{"compound": "ZrSc₂N₃", "space_group": "Immm, #71", "system": "compare: elements", "method": "DFT (LDA)", "LDA-calculated energy gap [eV]": 0.00}
{"compound": "Au₂Ca", "space_group": "Imma, #74", "system": "compare: elements", "method": "DFT (LDA)", "LDA-calculated energy gap [eV]": 0.00}
{"compound": "OsRe", "space_group": "P6̄m2, #187", "system": "compare: elements", "method": "DFT (LDA)", "LDA-calculated energy gap [eV]": 0.00}
{"compound": "WSi", "space_group": "P4/nmm, #129", "system": "compare: mixture", "method": "DFT (LDA)", "LDA-calculated energy gap [eV]": 0.00}
{"compound": "PbTe3", "space_group": "P4/mmm", "system": "compare: mixture", "method": "DFT (LDA)", "LDA-calculated energy gap [eV]": 0.00}
{"compound": "NdPt3", "space_group": "Pm-3m", "system": "compare: structure", "method": "DFT (LDA)", "remark": "4f levels left out", "LDA-calculated energy gap [eV]": 0.00}
{"compound": "Nb₄N₅", "space_group": "I4/m, #87", "system": "compare: elements", "method": "DFT (LDA)", "LDA-calculated energy gap [eV]": 0.00}
{"compound": "Sn₃Ag₇", "space_group": "P2₁/m, #11", "system": "compare: elements", "method": "DFT (LDA)", "LDA-calculated energy gap [eV]": 0.00}
{"compound": "epsilon-FeSi", "space_group": "P2₁3, #198", "system": "compare: elements", "experiment": "band gap = 0.04 eV (approximate value, correlation-induced gap)", "method": "DFT (LDA)", "LDA-calculated energy gap [eV]": 0.12}
{"compound": "NbTi₅C₄", "space_group": "C2/m, #12", "system": "compare: mixture", "method": "DFT (LDA)", "LDA-calculated energy gap [eV]": 0.00}
{"compound": "ZrCa₆S₈", "space_group": "Fm3̄m, #225", "system": "compare: mixture", "method": "DFT (LDA)", "LDA-calculated energy gap [eV]": 1.79}
{"compound": "Fe2P-type Pt₂Ge", "system": "compare: structure", "method": "DFT (LDA)", "LDA-calculated energy gap [eV]": 0.00}
{"compound": "AlGeO₃", "space_group": "P3̄1m, #162", "system": "compare: mixture", "method": "DFT (LDA)", "LDA-calculated energy gap [eV]": 3.52}
{"compound": "TaZrN", "space_group": "P4/nmm, #129", "system": "compare: mixture", "method": "DFT (LDA)", "LDA-calculated energy gap [eV]": 0.00}